Computed values

At the DFT-r2SCAN level, AgHfSc4 (P4/mmm, tetragonal) shows a worst-axis ρ_0λ of 68.1 ×10⁻¹⁶ Ω m².
At the DFT-r2SCAN level, Pd4Ca3Ge2 (C2/m, monoclinic) shows a worst-axis ρ_0λ of 86.7 ×10⁻¹⁶ Ω m².
At the DFT-r2SCAN level, IrRuLa2Ge4 (Amm2, orthorhombic) shows a worst-axis ρ_0λ of 34.9 ×10⁻¹⁶ Ω m².
According to DFT-r2SCAN, CrPd2Au6 (C2/m) has a worst-axis ρ_0λ of 20.8 ×10⁻¹⁶ Ω m².
According to DFT-r2SCAN, In3CuNi2Mg3 (P-62m, hexagonal) has a worst-axis ρ_0λ of 17.0 ×10⁻¹⁶ Ω m².
At the DFT-r2SCAN level, Ti2NbFe (P4/mmm) shows a worst-axis ρ_0λ of 15.1 ×10⁻¹⁶ Ω m² and a degree of transport spin polarisation of 5 %.
At the DFT-r2SCAN level, CuRh2Ca8 (Cm, monoclinic) shows a worst-axis ρ_0λ of 39.9 ×10⁻¹⁶ Ω m².
At the DFT-r2SCAN level, AlAuPd4 (Cmmm, orthorhombic) shows a worst-axis ρ_0λ of 17.3 ×10⁻¹⁶ Ω m².
According to DFT-r2SCAN, Cd7Sc (Cmcm, orthorhombic) has a worst-axis ρ_0λ of 18.3 ×10⁻¹⁶ Ω m².
At the DFT-r2SCAN level, Ru3ThSi2 (P6/mmm, hexagonal) shows a worst-axis ρ_0λ of 30.0 ×10⁻¹⁶ Ω m².
According to DFT-r2SCAN, Zr3BS2 (C2/m, monoclinic) has a worst-axis ρ_0λ of 56.1 ×10⁻¹⁶ Ω m².
According to DFT-r2SCAN, Cu2IrZr3 (Cmmm, orthorhombic) has a worst-axis ρ_0λ of 19.6 ×10⁻¹⁶ Ω m².
At the DFT-r2SCAN level, NiY2Si (Amm2, orthorhombic) shows a worst-axis ρ_0λ of 60.5 ×10⁻¹⁶ Ω m².
According to DFT-r2SCAN, Pd3Co4 (I4/mmm, tetragonal) has a worst-axis ρ_0λ of 12.7 ×10⁻¹⁶ Ω m² and a degree of transport spin polarisation of 39 %.
At the DFT-r2SCAN level, Zn3CuPd (Pnma, orthorhombic) shows a worst-axis ρ_0λ of 10.7 ×10⁻¹⁶ Ω m².
According to DFT-r2SCAN, CuHfP2 (P4/nmm, tetragonal) has a worst-axis ρ_0λ of 40.5 ×10⁻¹⁶ Ω m².